First-principles data

Crystal & Symmetry & Functional & Result \\
\hline
A15 V3As & Pm-3n & MS1 & heat of formation -0.5 eV per atom \\
cubic PdAgZn2 & Fm-3m & DFT-HSE06 & D(E) averaged from about 0.2 eV below to about 0.2 eV above EF 0.263 states/eV per atom; average electron speed at the Fermi level 13.53 10⁵ m/s; Voigt–Reuss–Hill shear modulus 30.33 GPa; Hill Young's modulus EH 83.81 GPa; elastic stiffness constant C11 128.4 GPa; elastic stiffness constant C12 112.9 GPa \\